DFT results

Formula & System & Method & A_iso(¹³C) [MHz] & Dipolar part of the ¹³C hyperfine interaction, (A∥ − A_iso)/2 [MHz] & Voronoi spin population of the atom [electrons] & l = 0 projected spin population in the atom's PAW sphere [electrons] & p-orbital spin population in the atom's PAW sphere [electrons] \\
\hline
3C-SiC & nearest-neighbor Vac_Si–O_C pair, 3C polytype, charge -1, spin 1/2, about Cs symmetry, nucleus: C with 4 Si at 1.88 to 1.91 Å, 2.94 Å from the atom with the most spin, mean of 2 alike & HSE06 hybrid DFT & 17.1 & 3.85 & 0.035 & 0.003 & 0.019 \\